DFT results

LiBa4Bi3O12 (#229) (+1% uniaxial strain parallel to [111]) was studied in B3PW91, where its theoretical band gap equals 2.34 eV.
Within MACE-MPA-0 (machine-learned potential), Hf2NbGeO8 (Cmmm) (remark: without LO-TO splitting) is found to have a highest zone-center phonon of 695 cm-1.
Ir5Au (#65) was studied in RPA@r2SCAN, where its formation energy equals 0.24 eV/atom.
Pb2Sn2STe3 (P4mm) was studied in GGA-PBEsol, where its volume equals 30.9 Å³/atom.
RbLaSe2 (#166) was studied in WC, where its electron effective mass equals 0.64 m_e.
Ba8Sn3GeP8 (P1) (-2.4% biaxial strain in the (001) plane) was studied in PET-OMat-S (machine-learned potential), where its volume equals 31.2 Å³/atom.
FeNi6Sb (#123) was studied in LDA (remark: doubtful: it includes the strain energy of another functional's geometry), where its formation energy equals -0.10 eV/atom.
TcF6 (#148) (2 GPa) was studied in r2SCAN+D3(BJ), where its volume equals 12.2 Å³/atom.
Within HSE, Sc5PdGa4 (P4/mmm) (remark: without LO-TO splitting) is found to have a highest zone-center phonon of 262 cm-1.
Within r²SCAN, Hf4InSn (#65) is found to have a lattice constant a of 5.101 Å, a lattice constant b of 9.990 Å, a lattice constant c of 5.094 Å, a density of 12.12 g/cm³ and a mean distance to the nearest neighbour of 3.039 Å.
Within GGA-PBEsol, TaMoCo3Ni3 (Amm2) is found to have a density of states within about 0.2 eV of the Fermi level of 0.639 states/eV per atom, a shear modulus (Hill average) of 121.8 GPa, a Young's modulus (Hill average) of 317.6 GPa, a Poisson's ratio (Hill average) of 0.304, a longitudinal speed of sound in a polycrystal of 6.155 km/s and a transverse speed of sound in a polycrystal of 3.266 km/s.
Within PBEsol+SOC, Fe3N2 (#139) (without spin polarization) is found to have a density of states within about 0.4 eV of the Fermi level of 1.589 states/eV per atom.
Within r²SCAN, Ti2BiAs (R-3m) is found to have an elastic constant C13 of 73.37 GPa, an elastic constant C33 of 155.1 GPa, an elastic constant C44 of 70.37 GPa, a Poisson's ratio (Hill average) of 0.280, a longitudinal speed of sound in a polycrystal of 4.626 km/s and a transverse speed of sound in a polycrystal of 2.558 km/s.
C6H8N10O10 (P-1) (+1% biaxial strain in the (001) plane, other dimensions held) was studied in HSE06+D3, where its mean distance to the nearest neighbour equals 1.203 Å, its shortest distance from H to its first shell of neighbours equals 1.022 Å and its longest distance from H to its first shell of neighbours equals 1.028 Å.
Within rev-vdW-DF2, RbCuScF6 (#149) (remark: doubtful: the average over energy may be far from the value at the Fermi level itself, and can even change the other way) is found to have a density of states within about 0.2 eV of the Fermi level of 0.615 states/eV per atom.
Within AM05, BaRh3Pb2 (#191) is found to have a formation energy of -0.21 eV/atom.
Within r²SCAN, La2Ni4InSi3 (#115) (-1.5% uniaxial strain parallel to [100]) is found to have a density of states within about 0.2 eV of the Fermi level of 0.656 states/eV per atom, an energy relative to the unstrained cell of 1.721 meV/atom and a uniaxial stress, positive in tension of -1.953 GPa.
Within TM, Nb2RuIrO8 (#44) (under biaxial strain of +0.5% in the (001) plane) is found to have a density of states within about 0.4 eV of the Fermi level of 0.225 states/eV per atom, a spin polarisation near the Fermi level of -29.61 %, a largest spin moment on one atom of 0.650 μB, an energy relative to the unstrained cell of 0.543 meV/atom and a mean in-plane stress, positive in tension of 1.947 GPa.
Within HSE, Re3Pt12Cu (P4/mmm) (+1.5% shear strain between [001] and [100]) is found to have a density of states within about 0.4 eV of the Fermi level of 0.844 states/eV per atom, an energy relative to the unstrained cell of 1.336 meV/atom and a shear stress of 1.915 GPa.
Fe3GaSn2 (#191) was studied in GGA-PBEsol (remark: not the ground state; without LO-TO splitting), where its highest zone-center phonon equals 279 cm-1.
Within LDA, MoW2Se3Te3 (#156) (remark: doubtful: it includes the strain energy of another functional's geometry) is found to have a formation energy of -0.17 eV/atom.
Pd3RhNi (Cm) was studied in GGA-PBEsol, where its lattice constant a equals 8.486 Å, its lattice constant b equals 3.782 Å, its lattice constant c equals 5.995 Å, its density equals 11.72 g/cm³, its mean distance to the nearest neighbour equals 2.648 Å and its β of the conventional cell equals 134.9 °.
Within GGA-PBEsol, MgLa2ZrO6 (#148) (under biaxial strain of +1.5% in the (0001) plane) is found to have a volume of 13.2 Å³/atom.
La4PSe3 (#139) (under biaxial strain of +2.25% in the (001) plane) was studied in r²SCAN, where its lattice constant a equals 6.231 Å, its lattice constant c equals 12.13 Å, its density equals 5.809 g/cm³, its mean distance to the nearest neighbour equals 3.001 Å, its shortest distance from Se to its first shell of neighbours equals 3.032 Å and its longest distance from Se to its first shell of neighbours equals 3.144 Å.
SrAuIn (#62) (biaxially strained by +2.25% in the (001) plane, cell otherwise fixed) was studied in r2SCAN+SOC, where its density of states within about 0.4 eV of the Fermi level equals 0.486 states/eV per atom.
Within HSE06+D3(BJ), V2TiWS8 (#25) is found to have a magnetic moment of 0.15 μB/atom.
Within LDA, Al2B4N3As3 (#38) is found to have an electron effective mass of 0.39 m_e.
In3GaAl4SbAs7 (#6) (under biaxial strain of +2.4% in the (100) plane) was studied in r²SCAN, where its energy relative to the unstrained cell equals 10.07 meV/atom and its mean in-plane stress, positive in tension equals 2.584 GPa.
LaYAsSb (#160) was studied in OFR2, where its density of states within about 0.2 eV of the Fermi level equals 0.124 states/eV per atom.
Within Stillinger-Weber (force field), CdHgSSe (#46) (under biaxial strain of +2% in the (001) plane) is found to have a volume of 26.9 Å³/atom.
Within r²SCAN, CdBe7S5Se3 (#156) is found to have a theoretical smallest direct gap of 2.362 eV.
Within TPSS, Ti5Co6Ni (#71) (3 GPa) is found to have a density of states within about 0.4 eV of the Fermi level of 0.795 states/eV per atom.